First-principles data

## HgAs₂O₆ [P3̄1m, trigonal], temperature: 300, grain: 50
Boltzmann equation in PET-MAD, on a structure that the potential relaxed and DFT didn't results
direction-averaged κ_L for 50 nm grains at 300 K from the phonon BTE with an MLIP: 6.10 W/(m·K)

## Pt₂TiO₆ [Pbcn, orthorhombic], temperature: 300, grain: 50
Boltzmann equation in PET-MAD, on a structure that the potential relaxed and DFT didn't results
direction-averaged κ_L for 50 nm grains at 300 K from the phonon BTE with an MLIP: 8.84 W/(m·K)

## Ru₃Sn₄Sb₃ [Im3̄m, cubic], temperature: 300, grain: 50
Boltzmann equation in PET-MAD, on a structure that the potential relaxed and DFT didn't results
direction-averaged κ_L for 50 nm grains at 300 K from the phonon BTE with an MLIP: 1.78 W/(m·K)

## Tl₃YO₆ [Ia3̄, cubic], temperature: 300, grain: 50
Boltzmann equation in PET-MAD, on a structure that the potential relaxed and DFT didn't results
direction-averaged κ_L for 50 nm grains at 300 K from the phonon BTE with an MLIP: 2.12 W/(m·K)

## Li₃Sc₃Mg₂Pb₄ [P4̄3m, cubic], temperature: 300, grain: 50
Boltzmann equation in PET-MAD, on a structure that the potential relaxed and DFT didn't results
direction-averaged κ_L for 50 nm grains at 300 K from the phonon BTE with an MLIP: 2.06 W/(m·K)

## PbCu6O8 [Fm-3m], temperature: 300, grain: 50
Boltzmann equation in PET-OMat, on a structure that the potential relaxed and DFT didn't results
direction-averaged κ_L for 50 nm grains at 300 K from the phonon BTE with an MLIP: 4.65 W/(m·K)

## SrZnAsH [P3m1], temperature: 300, grain: 50
Boltzmann equation in PET-MAD, on a structure that the potential relaxed and DFT didn't results
direction-averaged κ_L for 50 nm grains at 300 K from the phonon BTE with an MLIP: 3.05 W/(m·K)

## HgCdS₂ [P4̄m2, tetragonal], temperature: 300, grain: 50
Boltzmann equation in PET-OMAD, on a structure that the potential relaxed and DFT didn't results
direction-averaged κ_L for 50 nm grains at 300 K from the phonon BTE with an MLIP: 1.20 W/(m·K)

## CdGeAs2 [I-42d], temperature: 300, grain: 50
Boltzmann equation in PET-MAD, on a structure that the potential relaxed and DFT didn't results
direction-averaged κ_L for 50 nm grains at 300 K from the phonon BTE with an MLIP: 2.58 W/(m·K)

## ThRu₄As₁₂ [Im3̄, cubic], temperature: 300, grain: 50
Boltzmann equation in PET-MAD, on a structure that the potential relaxed and DFT didn't results
direction-averaged κ_L for 50 nm grains at 300 K from the phonon BTE with an MLIP: 2.61 W/(m·K)

## SrThAsP [P2₁/c, monoclinic], temperature: 300, grain: 50
Boltzmann equation in PET-MAD, on a structure that the potential relaxed and DFT didn't results
direction-averaged κ_L for 50 nm grains at 300 K from the phonon BTE with an MLIP: 2.23 W/(m·K)

## iron diarsenide [Pnnm, orthorhombic], temperature: 300, grain: 50
Boltzmann equation in PET-MAD, on a structure that the potential relaxed and DFT didn't results
direction-averaged κ_L for 50 nm grains at 300 K from the phonon BTE with an MLIP: 15.70 W/(m·K)